Within rev-vdW-DF2//r²SCAN+rVV10, the reaction Si-H* + GeH4 → Si-GeH3* + H2 on Si₀.₅Ge₀.₅(100)-(2×1) slab with one H adsorbed on each atom of the surface dimers (1.22 nm² cell) (remark: not checked against measurements; one random arrangement of the alloy; other bonds change too) is found to have a reaction energy (from the separated reactants to the adsorbed products) of -0.37 eV, a reaction energy (from the separated reactants to the separated products) of -0.34 eV and a desorption energy of the gaseous product of 0.03 eV. Within rev-vdW-DF2, the transfer of one hydrogen atom from adsorbed Mo(NH₂)Br₄ to the Mo/N-terminated β-Mo₂N(001) surface to leave adsorbed Mo(NH)Br₄ (remark: this method puts whole depositions too far uphill) is found to have a reaction energy (each species adsorbed separately) of -0.01 eV. Within optB88-vdW//rev-vdW-DF2, hydrogen atom transfer from adsorbed 1,3-cyclohexadiene to the Ni(111) surface to leave the adsorbed CH₂CHCHCHCHCH ring (chd: 1,3-cyclohexadiene) (remark: not checked against measurements) is found to have a reaction energy (each species adsorbed separately) of -0.47 eV. The reaction Si-H* + MoCl5 → Si-MoCl4* + HCl at a full inhibitor layer of butylphosphonic acid (bound by BuPO3H2 + H* → PC4H10O3* + H2; 5.1 per nm²), less one molecule per cell, on Si(100)-(2×1) with H-Si-Si-H surface dimers (one H per dimer atom) (1.18 nm² cell) was studied in HSE06-D3(BJ)//r²SCAN+rVV10 (remark: not checked against measurements), where its reaction energy (from the separated reactants to the adsorbed products) equals 1.97 eV. Within RPBE//r²SCAN+rVV10, the etch step ClF3(g) → Cl (on 1 Al) + 2 F (each on 1 Al) + F (on 2 Al) (ClF3 breaking its Cl-F bond) on Al (111) surface, no adsorbates (1.10 nm² cell) (remark: not checked against measurements) is found to have a reaction energy (from the separated reactants to the product) of -10.86 eV. the reaction Co(CH3N(CH3)CH2CHN(CH3)CH3)* → Co* + CH3N(CH3)CH2CHN(CH3)CH3* on Co(0001) was studied in RPBE//rev-vdW-DF2 (remark: this method puts whole depositions too far uphill), where its reaction energy (each species adsorbed separately) equals 0.36 eV. Within optB88-vdW//rev-vdW-DF2, the reaction tmm* + O* → CH2C(CH)CH2* + OH* on Ru(10-15) (tmm: trimethylenemethane) (remark: not checked against measurements) is found to have a reaction energy (each species adsorbed separately) of 0.25 eV. Within RPBE//rev-vdW-DF2, SiHOCH(CH₂N(CH₃)₂)(CH₃)* → SiOCH(CH₂N(CH₃)₂)(CH₃)* + H* on the Ni-terminated δ-Ni₂Si(100) surface (b < a < c) (remark: not checked against measurements) is found to have a reaction energy (each species adsorbed separately) of -0.21 eV. Within r²SCAN+rVV10//rev-vdW-DF2, the reaction SiI* → I* + Si* on Si-terminated MnP-type RhSi(011) (axes b < a < c) (remark: not checked against measurements) is found to have a reaction energy (each species adsorbed separately) of -0.31 eV. Within optB88-vdW//r²SCAN+rVV10, the reaction N-H* + Ru(EtCp)(dmpd) → N-Ru(dmpd)* + EtCpH (Ru(EtCp)(dmpd) = (2,4-dimethylpentadienyl)(ethylcyclopentadienyl)ruthenium) at a full inhibitor layer of acetic acid (bound by AcOH + NH2* → C2H3O2* + NH3; 4.3 per nm²) on amorphous Si3N4 with 4.3 NH2 and 4.3 NH per nm² (1.16 nm² cell) (remark: not checked against measurements; its edge-sharing tetrahedra may be unusually reactive; one patch of a glass that a learned potential made; the slab has a lower form) is found to have a reaction energy (from the separated reactants to the separated products) of 1.96 eV. Within r²SCAN+rVV10//rev-vdW-DF2, the reaction HBr* → Br* + H* on Si-terminated TiSi(210) (axes b < c < a) (remark: not checked against measurements) is found to have a reaction energy (each species adsorbed separately) of -1.31 eV. The reaction Cl* + H* → HCl(g) (recombinative desorption) at neighbouring atoms of two dimers in one row (Si-Cl and Si-H) on Si(001)-2×1 surface with a single subsurface Sb atom beneath the reactive site, otherwise clean (2.36 nm² cell) was studied in rev-vdW-DF2//r²SCAN+rVV10 (remark: not checked against measurements), where its reaction energy (to the separated products) equals 2.59 eV, its reaction energy (to the adsorbed products, before desorption) equals 2.19 eV and its desorption energy of the gaseous product equals 0.41 eV. Within RPBE//rev-vdW-DF2, the surface reaction Zn(C₂H₅)(ads) + MoF₆(ads) → Zn(C₂H₅)F(ads) + MoF₅(ads) on Mo(110) (remark: this method puts whole depositions too far uphill; an adsorbed state has a lower form, perhaps behind a barrier) is found to have a reaction energy (each species adsorbed separately) of -0.72 eV. Within optB88-vdW//r²SCAN+rVV10, the reaction SiCl4 → SiCl3* + Cl* on amorphous Al₂O₃ with 7.2 OH per 100 Å² of surface (1.11 nm² cell) (remark: not checked against measurements; a product has no bond to the surface, and might desorb; one patch of a glass that a learned potential made; other bonds change too; the slab has a lower form) is found to have a reaction energy (from the separated reactants to the adsorbed products, with the surface annealed) of -1.09 eV. Within rev-vdW-DF2//r²SCAN+rVV10, the reaction C4H10O3P* + H2O → BuPO3H2 + OH* at a full inhibitor layer of butylphosphonic acid (bound by BuPO3H2 + OH* → PC4H10O3* + H2O; 5.6 per nm²) on Cu2O(100) with 5.6 bridging OH per nm² (a model of copper's native oxide) (1.43 nm² cell) (remark: r2SCAN+rVV10 missed its lab check on layers' densities and losses) is found to have a reaction energy (from the separated reactants to the adsorbed products) of 0.90 eV, a reaction energy (from the separated reactants to the separated products) of 0.95 eV and a desorption energy of the gaseous product of 0.05 eV. The reaction F* + MoCl5 → Cl* + MoFCl4 on amorphous SiO2 with 4.1 F per nm² (1.45 nm² cell) was studied in r²SCAN+rVV10 (remark: not checked against measurements; one patch of a glass that a learned potential made; the slab has a lower form), where its reaction energy (from the separated reactants to the adsorbed products) equals 0.19 eV, its reaction energy (from the separated reactants to the separated products) equals 0.44 eV and its desorption energy of the gaseous product equals 0.26 eV.